Simulation summary

formula, space group, system, theory, result
CaAuAs, P-6m2, -, r²SCAN+D3(BJ)-ATM+SOC, D(E) averaged from about 0.2 eV below to about 0.2 eV above E_F 0.245 states/eV per atom; avg. Fermi velocity v_F 4.457 10⁵ m/s
BaAgGa₃, I-4m2, -, TM, D(E) averaged from about 0.2 eV below to about 0.2 eV above E_F 0.441 states/eV per atom
Ir₂Ni₂GeSi, P4mm, -, DFT (PBEsol), D(E) averaged from about 0.2 eV below to about 0.2 eV above E_F 0.853 states/eV per atom; Hill-averaged shear modulus G_H 59.70 GPa; Hill-averaged Young's modulus 165.8 GPa; C11 298.3 GPa; C12 220.6 GPa; C13 204.7 GPa
PtLi₂In, P4/mmm, at the lattice parameters of PtAu₂In, r2SCAN meta-GGA, "D(E) averaged from about 0.2 eV below to about 0.2 eV above E_F 0.326 states/eV per atom; avg. Fermi velocity v_F 8.593 10⁵ m/s; direction-averaged Drude plasma frequency 6.617 eV; ħω_p,ab 7.035 eV; intraband plasma frequency ω_p (E ∥ c) 5.688 eV; orientation-averaged ρλ product 11.51 10⁻¹⁶ Ω m²"
Ni₂AuSn, Cmcm, -, HISS, D(E) averaged from about 0.2 eV below to about 0.2 eV above E_F 0.330 states/eV per atom
scandium monosulphide, P6₃/mmc, -, r2SCAN meta-GGA, D(E) averaged from about 0.2 eV below to about 0.2 eV above E_F 0.539 states/eV per atom; avg. Fermi velocity v_F 4.325 10⁵ m/s
CaLaAuCu, Amm2, -, HSE06 hybrid DFT, D(E) averaged from about 0.2 eV below to about 0.2 eV above E_F 0.626 states/eV per atom; avg. Fermi velocity v_F 4.351 10⁵ m/s
WPtAu, I4mm, at the lattice parameters of WPtNi, HSE06 hybrid DFT, D(E) averaged from about 0.2 eV below to about 0.2 eV above E_F 0.356 states/eV per atom; avg. Fermi velocity v_F 7.656 10⁵ m/s